Simulation summary

r²SCAN+rVV10 run on Cl₄K₂Ni (No. 139) (remark: doubtful: it includes the strain energy of another functional's geometry) finished: formation energy from the elements = -1.8 eV atom⁻¹
SCAN run on Pb3Se2Te (P2/m) (remark: doubtful: it includes the strain energy of another functional's geometry) finished: formation energy from the elements = -0.5 eV atom⁻¹
DFT-r2SCAN run on Ag₂AlBaSe₄ (No. 23) finished: formation energy from the elements = -1.0 eV atom⁻¹
DFT-PBEsol run on RuCu3Ni5 (Imm2) finished: formation energy from the elements = 0.1 eV atom⁻¹
DFT-r2SCAN run on Br₆MnV₂ (No. 12), 2D form, 1-layer slab (remark: not the ground state; doubtful: it includes the strain energy of another functional's geometry) finished: formation energy from the elements = -1.4 eV atom⁻¹
SOGGA run on Zr2VSi2 (P4/mbm) (remark: doubtful: it includes the strain energy of another functional's geometry) finished: formation energy from the elements = -0.9 eV atom⁻¹
DFT (LDA) run on Hf₂N₂O₃Zr (No. 38) (remark: doubtful: it includes the strain energy of another functional's geometry) finished: formation energy from the elements = -3.2 eV atom⁻¹
r²SCAN+D3(BJ)-ATM+SOC run on Bi₄SeY₅ (No. 87) (remark: doubtful: it includes the strain energy of another functional's geometry) finished: formation energy from the elements = -1.3 eV atom⁻¹
MACE-MPA-0 (machine-learned potential) run on AsBaBi₂ (No. 12) finished: formation energy from the elements = -0.5 eV atom⁻¹
r²SCAN+rVV10 run on CHfNTi (No. 123) (remark: doubtful: it includes the strain energy of another functional's geometry) finished: formation energy from the elements = -1.6 eV atom⁻¹
rVV10 run on BiAs3S6 (P21/m) finished: formation energy from the elements = -0.3 eV atom⁻¹
DFT-r2SCAN run on Al₈Rh₃Ru (No. 71) finished: formation energy from the elements = -0.8 eV atom⁻¹